Simulation summary

According to PBE0-D3(BJ) on r²SCAN+rVV10 geometries, one Ar atom in BPSG dielectric containing three boron and two phosphorus atoms per 14 silicon atoms (represented by Si28B6P4O75) (remark: not checked against measurements; the glass is a bond-switching model) has a gas permeation barrier, taken as the maximum insertion energy along the easiest path through the glass with respect to the free gas (median of 5 supercells) of 1.12 eV and an energy barrier for diffusion along the easiest path through the glass (highest point minus lowest-energy site, median of 5 supercells) of 1.25 eV.
According to PBE0-D3(BJ) on r²SCAN+rVV10 geometries, one Ne atom in SiO2 glass of ordinary density modelled by the bond-switching method (one amorphous cell, at its Si7O7 ring bottleneck, nearest atom 2.23 Å from the center in the gas-free matrix, minimum penetrant–matrix distance Ne–O 2.44 Å) (remark: the same calculation in r2SCAN+rVV10 missed its lab check on average over such films; the glass is a bond-switching model) has a permeation activation energy E_P (maximum along the most favorable pathway through the glass, measured from the free gas) of 0.41 eV and a diffusion activation energy E_D (maximum along the most favourable pathway through the glass, measured from the most stable site) of 0.50 eV.
At the r²SCAN on r²SCAN+rVV10 geometries level, one NH3 molecule in OSG network (SiCOH) of composition Si27C18O45H54 with 1.5 silicon atoms per CH3 group (diffusion bottleneck in a single cell, its center 1.82 Å from the closest atom of the guest-free glass, closest contact d(H···H) = 2.22 Å) (remark: not checked against measurements; the glass is a bond-switching model) shows a permeation activation energy E_P (maximum along the most favorable pathway through the glass, measured from the free gas) of 0.07 eV and a diffusion activation energy E_D (maximum along the most favourable pathway through the glass, measured from the most stable site) of 0.32 eV.
According to r²SCAN+rVV10, one Kr atom in amorphous SiOCN with 11% H (modelled as Si40O40N18C10H14) (at one cell's bottleneck, in a ring of 9 Si, 6 N and 3 O atoms, centred 1.64 Å from the nearest atom of the undisturbed glass, closest contact Kr to H 2.42 Å) (remark: not checked against measurements; the glass is a bond-switching model) has a permeation activation energy E_P (maximum along the most favorable pathway through the glass, measured from the free gas) of 1.52 eV, a diffusion activation energy E_D (maximum along the most favourable pathway through the glass, measured from the most stable site) of 1.86 eV and a zero-point energy correction to the permeation barrier of 0.02 eV.
At the r²SCAN on r²SCAN+rVV10 geometries level, one HF molecule in amorphous Si4O5N2 (at one cell's bottleneck, centred 1.86 Å from the nearest atom of the undisturbed glass, closest contact H to O 1.43 Å) (remark: not checked against measurements; a learned potential made the glass; for the intact gas, which may also react with the glass; the gas reacts beyond the saddle) shows a permeation activation energy E_P (maximum along the most favorable pathway through the glass, measured from the free gas) of 0.39 eV and a diffusion activation energy E_D (maximum along the most favourable pathway through the glass, measured from the most stable site) of 0.82 eV.
According to r²SCAN on r²SCAN+rVV10 geometries, one He atom in hydrogenated amorphous silicon carbide (SiC:H) with 42% H (modelled as Si40C44H60) (at one cell's bottleneck, centred 1.83 Å from the nearest atom of the undisturbed glass, closest contact He to H 1.92 Å) (remark: not checked against measurements; the glass is a bond-switching model) has a permeation activation energy E_P (maximum along the most favorable pathway through the glass, measured from the free gas) of 0.37 eV and a diffusion activation energy E_D (maximum along the most favourable pathway through the glass, measured from the most stable site) of 0.33 eV.
According to r²SCAN on r²SCAN+rVV10 geometries, one CO2 molecule in hydrogenated amorphous silicon carbonitride (a-SiCN:H, 39 at.% H, Si36N22C28H54 cell) (bottleneck geometry for a single cell: centre to nearest atom of the empty glass 1.96 Å, shortest guest–glass separation C···H 2.12 Å) (remark: not checked against measurements; the glass is a bond-switching model; for the intact gas, which may also react with the glass) has a permeation activation energy E_P (maximum along the most favorable pathway through the glass, measured from the free gas) of 0.60 eV and a diffusion activation energy E_D (maximum along the most favourable pathway through the glass, measured from the most stable site) of 0.66 eV.
According to rev-vdW-DF2 on r²SCAN+rVV10 geometries, one HF molecule in amorphous Si44N62H26 (a model of SiN:H at 20 at.% H concentration) (one amorphous cell, at its Si9N9 ring bottleneck, nearest atom 1.58 Å from the center in the gas-free matrix, minimum penetrant–matrix distance H–N 1.40 Å) (remark: not checked against measurements; the glass is a bond-switching model; for the intact gas, which may also react with the glass) has a permeation activation energy E_P (maximum along the most favorable pathway through the glass, measured from the free gas) of 0.07 eV and a diffusion activation energy E_D (maximum along the most favourable pathway through the glass, measured from the most stable site) of 0.72 eV.
According to rev-vdW-DF2 on r²SCAN+rVV10 geometries, one Ne atom in amorphous SiBCN with 8% H (modelled as Si28B24N54C8H10) (at one cell's bottleneck, in a ring of 6 Si, 3 B, 2 C and 7 N atoms, centred 1.53 Å from the nearest atom of the undisturbed glass, closest contact Ne to H 1.89 Å) (remark: not checked against measurements; the glass is a bond-switching model) has a permeation activation energy E_P (maximum along the most favorable pathway through the glass, measured from the free gas) of 0.54 eV and a diffusion activation energy E_D (maximum along the most favourable pathway through the glass, measured from the most stable site) of 0.63 eV.
According to r²SCAN on r²SCAN+rVV10 geometries, one Ar atom in amorphous TiO2 (at one cell's bottleneck, in a ring of 5 Ti and 5 O atoms, centred 1.62 Å from the nearest atom of the undisturbed glass, closest contact Ar to O 2.44 Å) (remark: not checked against measurements; a learned potential made the glass; bonds of the glass change) has a permeation activation energy E_P (maximum along the most favorable pathway through the glass, measured from the free gas) of 3.95 eV and a diffusion activation energy E_D (maximum along the most favourable pathway through the glass, measured from the most stable site) of 3.25 eV.
According to rev-vdW-DF2 on r²SCAN+rVV10 geometries, one N2 molecule in OSG (SiCOH) with one methyl group per Si atom (modeled as Si22C22O33H66) (bottleneck geometry for a single cell: centre to nearest atom of the empty glass 1.54 Å, shortest guest–glass separation N···H 2.46 Å) (remark: not checked against measurements; the glass is a bond-switching model; the gas only turns or shifts at the saddle; the top is approximate, as no saddle converged) has a permeation activation energy E_P (maximum along the most favorable pathway through the glass, measured from the free gas) of 0.55 eV and a diffusion activation energy E_D (maximum along the most favourable pathway through the glass, measured from the most stable site) of 0.71 eV.
At the r²SCAN+rVV10 level, one N2 molecule in glassy HfSiO4 (at the bottleneck of one simulation cell, within a ring of 4 Hf, 2 Si and 6 O, centered 1.96 Å from the nearest atom of the unperturbed glass, shortest contact N···O 2.51 Å) (remark: not checked against measurements; a learned potential made the glass) shows a permeation activation energy E_P (maximum along the most favorable pathway through the glass, measured from the free gas) of 1.22 eV, a diffusion activation energy E_D (maximum along the most favourable pathway through the glass, measured from the most stable site) of 1.70 eV and a zero-point energy correction to the permeation barrier of 0.06 eV.